Computed values

BaRh2B2H (I4mm) was studied in r²SCAN, where its atomic volume equals 14.4 Å³ per atom.
Pa3O6Cl (R-3m) was studied in PBE, where its magnetic moment equals 0.20 Bohr magnetons per atom.